| compound | symmetry | case | theory | remark | surface energy [J/m2] |
|---|---|---|---|---|---|
| CuSn2 | Pnma | (001) surface, 5.9 Å film | HSE06 | doubtful: it includes the strain energy of another functional's geometry | 0.37 |
| TiAs2-type hafnium diantimonide | - | (010) slab, thickness t = 3.7 Å | SG4 | doubtful: it includes the strain energy of another functional's geometry | 1.01 |
| SrIn8 intermetallic | I4/mmm, no. 139 | (100) slab, thickness t = 14.7 Å | HSE06 | doubtful: it includes the strain energy of another functional's geometry | 0.40 |
| WPt5 intermetallic | R32, no. 155 | (10-10) slab, thickness t = 8.3 Å | HSE06 | doubtful: it includes the strain energy of another functional's geometry | 2.21 |
| SrAu3 | R-3m | (11-20) surface, 4.7 Å film | HSE06 | doubtful: it includes the strain energy of another functional's geometry | 0.67 |
| YPtSn intermetallic | P-62m, no. 189 | (10-10) slab, thickness t = 6.4 Å | HSE06 | doubtful: it includes the strain energy of another functional's geometry | 1.39 |
| TiPd7 intermetallic | I4/mmm, no. 139 | (100) slab, thickness t = 9.7 Å | PBEsol | - | 2.03 |
| NbRh intermetallic | P2_1/m, no. 11 | (010) slab, thickness t = 6.8 Å | PBEsol | - | 2.54 |
| SrAu2Ga2Sn intermetallic | P-3m1, no. 164 | (11-20) slab, thickness t = 6.8 Å | HSE06 | doubtful: it includes the strain energy of another functional's geometry | 0.63 |
| Y2Ni2Cu3 intermetallic | C2/m, no. 12 | (100) slab, thickness t = 8.8 Å | r²SCAN+rVV10 | - | 1.38 |
| Hf2MoPd | P4/mmm | (110) surface, 4.7 Å film | HSE06 | doubtful: it includes the strain energy of another functional's geometry | 2.12 |
| Nb8Fe intermetallic | Fmmm, no. 69 | (010) slab, thickness t = 9.7 Å | r²SCAN+rVV10 | - | 2.68 |